{"compound": "AlB3N3As", "space_group": "Pmm2", "method": "MACE-MPA-0+D3(BJ) (machine-learned potential)", "formation energy [eV per atom]": -0.45}
{"compound": "ordered In0.25Ga0.75As0.75Sb0.25", "space_group": "Cm", "system": "+4.5% uniaxial strain parallel to [001]", "method": "PBE+D3", "energy relative to the unstrained cell [meV/atom]": 13.22, "uniaxial stress, positive in tension [GPa]": 3.622}